{"formula": "MnPd12Sb3", "sg": "P4/mmm", "xc": "r2SCAN meta-GGA", "mean atomic volume [Å³/atom]": 16}
{"formula": "Ba2PdCuP2", "sg": "P-6m2", "xc": "r2SCAN meta-GGA", "EFG V_zz (Ba) [×10²¹ V/m²]": -10.2, "Ba quadrupolar asymmetry parameter η_Q": 0.00, "absolute value of the nuclear quadrupole coupling constant of barium [MHz]": 58.2, "highest-frequency Ba NQR line [MHz]": 29.1, "EFG V_zz (Cu) [×10²¹ V/m²]": 10.3, "Cu quadrupolar asymmetry parameter η_Q": 0.00}
{"formula": "Na4Tl3InO8", "sg": "R-3m", "xc": "r2SCAN meta-GGA", "electron effective mass m_n* (density of states) [m_0]": 0.27, "conduction-band effective DOS at 300 K [per cm³]": 3.6e+18, "energy separation between the two lowest conduction bands [eV]": 2.65, "hole eff. mass [m_0]": 3.5, "valence-band density-of-states effective mass [m_0]": 7.4, "valence band effective density of states N_v at 300 K [per cm³]": 5e+20}
{"formula": "CoP3 skutterudite", "xc": "r2SCAN meta-GGA", "CIE 1976 lightness": 74, "CIELAB a* (+ red, − green)": 0.00, "b* value": -3, "metric chroma C*_ab": 3}
{"formula": "V2PtSi2", "sg": "P4/mbm", "xc": "r2SCAN meta-GGA", "mean atoms-in-molecules (AIM) basin volume for V [Å3]": 10.6, "mean atoms-in-molecules (AIM) basin volume for Pt [Å3]": 22.5, "mean atoms-in-molecules (AIM) basin volume for Si [Å3]": 13.4}
{"formula": "Sc3Ir", "sg": "Cmcm", "xc": "r2SCAN meta-GGA", "heat of formation [eV atom⁻¹]": -0.6}
{"formula": "La2NiPdSi4", "sg": "Amm2", "xc": "r2SCAN meta-GGA", "La-5d N(E_F) per eV per La atom": 0.52, "La-4f N(E_F) per eV per La atom": 0.085, "Ni-3d N(E_F) per eV per Ni atom": 0.43, "Pd-4d N(E_F) per eV per Pd atom": 0.19, "Si-3p N(E_F) per eV per Si atom": 0.26}
{"formula": "La2Ni3Ru", "sg": "R-3m", "xc": "r2SCAN meta-GGA", "modulus of elasticity in shear [GPa]": 26.5, "Young's modulus [GPa]": 74.2, "Poisson ratio (ν)": 0.40, "density [g/cm3]": 9.16, "bulk modulus under hydrostatic loading [GPa]": 122, "Ranganathan–Ostoja-Starzewski anisotropy index": 0.69}
{"formula": "Ag5GaAl2", "sg": "Pbam", "xc": "r2SCAN meta-GGA", "per-atom electron population of the occupied Ag(4d) states": 9.8, "occupied Ag 4d band center relative to the Fermi level [eV]": -5.57, "per-atom electron population of the occupied Ga(4s) states": 1.3, "occupied Ga 4s band center relative to the Fermi level [eV]": -6.69, "per-atom electron population of the occupied Ga(4p) states": 2.5, "occupied Ga 4p band center relative to the Fermi level [eV]": -3.96}
{"formula": "Y3Mg9Ag2", "sg": "Immm", "xc": "r2SCAN meta-GGA", "EFG V_zz (Ag) [×10²¹ V/m²]": -3.90, "Ag quadrupolar asymmetry parameter η_Q": 0.47}
{"formula": "TbNi4Si", "sg": "Cmmm", "xc": "r2SCAN meta-GGA", "worst-axis resistivity scaling figure of merit ρ_0 × λ [×10⁻¹⁶ Ω m²]": 15.1}
{"formula": "Y6Pd2C", "sg": "P21/c", "xc": "r2SCAN meta-GGA", "density of states at the Fermi level [per eV per atom]": 0.97}
{"formula": "C14H28CoN2O16P4", "sg": "P-1", "xc": "r2SCAN+rVV10", "mean atomic spin moment of cobalt including its induced spin density [Bohr magnetons]": 3}
{"formula": "FrPb2F5", "sg": "I4/mmm", "xc": "r2SCAN+rVV10 shifted to the HSE06 gap", "refractive index perpendicular to the c axis at 589 nm": 1.88, "refractive index for 589 nm light polarised parallel to the c-axis": 1.82}
{"formula": "Ba2GdAlTe5", "sg": "P-1", "xc": "r2SCAN+rVV10", "mean atomic spin moment of gadolinium including its induced spin density [Bohr magnetons]": 7}
{"formula": "WMoNi14", "sg": "P4/mmm", "xc": "r2SCAN meta-GGA", "mean atomic volume [Å³/atom]": 11}